Formula, Case, Theory, Remark, "Log10 of the equilibrium fractional coverage by the intact molecule, ignoring reactions (250 °C)"
bare Co(0001), "tricarbonyl(trimethylenemethane)ruthenium adsorbed on a full inhibitor layer of butylphosphonic acid (bound by BuPO3H2 → PC4H10O3* + ½ H2; 5.4 per nm²), 1.47 nm² cell, gas at 10 Pa", transition-state theory on r²SCAN+rVV10, not checked against measurements; with estimated vibrations, -11.2